[r2SCAN+rVV10] ZnMnTe2 [P-4m2, no. 115]: modulus of elasticity in shear = 17 GPa, modulus of elasticity in tension = 46 GPa
[r²SCAN] Ti2NbBi [P4/mmm, no. 123]: modulus of elasticity in shear = 63 GPa, modulus of elasticity in tension = 161 GPa
[GGA-PBEsol] Pd2CuCd [P4/mmm]: modulus of elasticity in shear = 46 GPa, modulus of elasticity in tension = 126 GPa
[r2SCAN+rVV10] Hf2Te3 [R-3, no. 148]: modulus of elasticity in shear = 40 GPa, modulus of elasticity in tension = 99 GPa
[r2SCAN+rVV10] chalcopyrite GaAlAs2: modulus of elasticity in shear = 46 GPa, modulus of elasticity in tension = 115 GPa
[r2SCAN+D4] Cu2SiSe3 [Cc, no. 9]: modulus of elasticity in shear = 32 GPa, modulus of elasticity in tension = 84 GPa
[r²SCAN] ZnRuO4 [P2/c, no. 13]: modulus of elasticity in shear = 62 GPa, modulus of elasticity in tension = 164 GPa
[r²SCAN] La(CN2)Cl [P21/m, no. 11]: modulus of elasticity in shear = 39 GPa, modulus of elasticity in tension = 100 GPa
[r²SCAN] ScAsO3 [Pnma]: modulus of elasticity in shear = 72 GPa, modulus of elasticity in tension = 183 GPa
[r²SCAN] LiIr3 [Imm2, no. 44]: modulus of elasticity in shear = 126 GPa, modulus of elasticity in tension = 325 GPa
[GGA-PBEsol] Tm4BS3 [R-3m, no. 166]: modulus of elasticity in shear = 53 GPa, modulus of elasticity in tension = 136 GPa
[r2SCAN+U] V3O5 (trivanadium pentoxide) [P2/c, no. 13]: modulus of elasticity in shear = 94 GPa, modulus of elasticity in tension = 245 GPa
[r2SCAN+rVV10] LaNi2GeSb [P4/nmm, no. 129]: modulus of elasticity in shear = 42 GPa, modulus of elasticity in tension = 113 GPa
[r²SCAN] Ti2GeC MAX phase: modulus of elasticity in shear = 115 GPa, modulus of elasticity in tension = 281 GPa
[r2SCAN+rVV10] Ta8Os [R-3, no. 148]: modulus of elasticity in shear = 75 GPa, modulus of elasticity in tension = 201 GPa
[r²SCAN] Nb2Fe3Co [P63/mmc]: modulus of elasticity in shear = 80 GPa, modulus of elasticity in tension = 206 GPa
[r²SCAN] Cu4Au3Al [P4/mmm, no. 123]: modulus of elasticity in shear = 39 GPa, modulus of elasticity in tension = 108 GPa
[r2SCAN+U] CaMn2SnO6 [R3]: modulus of elasticity in shear = 67 GPa, modulus of elasticity in tension = 175 GPa
[r²SCAN] HoRh2Ge2 [I4/mmm]: modulus of elasticity in shear = 71 GPa, modulus of elasticity in tension = 183 GPa
[r2SCAN+rVV10] Ba4SnSb [I4mm]: modulus of elasticity in shear = 15 GPa, modulus of elasticity in tension = 37 GPa
[r²SCAN] CuMg2V2O8 [P21/c, no. 14]: modulus of elasticity in shear = 61 GPa, modulus of elasticity in tension = 156 GPa
[r²SCAN] CaPdAu2 [P4/mmm, no. 123], nonmagnetic calculation: modulus of elasticity in shear = 24.7 GPa, modulus of elasticity in tension = 68.5 GPa
[r²SCAN] FeCo4Ga [P3m1]: modulus of elasticity in shear = 96 GPa, modulus of elasticity in tension = 246 GPa
[r2SCAN+rVV10] CdP2 [I4122]: modulus of elasticity in shear = 29 GPa, modulus of elasticity in tension = 74 GPa